Simulation summary

RPBE gives Pt_4/θ-TaN(0001) with 1 ML NH occupying the next N sites (unreacted with the surface) (remark: the same calculation in r2SCAN+rVV10 missed its lab check; a lower flat form between the capping groups may have been missed; another search's cluster is lower in this method; a larger cell may hold a lower, longer shape; rests on an intact structure that is metastable against reacting with the surface; an idealized termination) a heaped or upright form energy, taken relative to the flat-lying form of -0.08 eV.